DFT results

diamond-cubic Ge (Fd-3m), Cu on Ge's site, net spin 1 μB at charge 0 and 2 μB at charge -1 by HISS (remark: the spin is unsure; such values missed their lab check) -> vertical emission energy for radiative electron capture at charge state 0 0.86 eV, vertical optical transition energy for electron ionization at q = -1 0.94 eV, vertical photoluminescence energy for hole capture at charge -1 0.12 eV, optical ionization energy (vertical) for hole detrapping from charge 0 0.20 eV
step AlCl(ad) + H(ad) → HCl(ad) + Al(ad) on the Ir (111) facet by harmonic transition-state theory on RPBE//rev-vdW-DF2 (remark: no saddle was found on the path) -> log10 of the forward rate constant in s⁻¹ at 200 °C, per site at unit coverages -12.2, log10 of the forward rate constant in s⁻¹ at 300 °C, per site at unit coverages -7.6, log10 of the forward rate constant in s⁻¹ at 400 °C, per site at unit coverages -4.2, base-10 logarithm of the per-site reverse rate constant in s⁻¹ at 300 °C and unit coverages 13.1
corundum (aluminium oxide), Fe in an interstitial position ($\mathrm{Fe_{i}}$) by DD-RSH-CAM (remark: a lower state may be missing; this method missed its lab check on levels) -> emission FWHM at room temperature for electron capture in charge state +3 0.86 eV
zinc-blende indium monoantimonide, Ru in an interstitial position ($\mathrm{Ru_{i}}$), best-case growth conditions for incorporation, μ_Ru = -0.41 eV with the elemental standard state as zero by r2SCAN+rVV10 with HSE06 band edges (remark: an unsure finite-size correction; a lower state may be missing; the guest may have taken a host atom's site; not checked against measurements) -> ΔE$_f$(q = +1) with the Fermi energy at the VBM 2.69 eV, energy of defect formation with the Fermi level at the gap centre 2.87 eV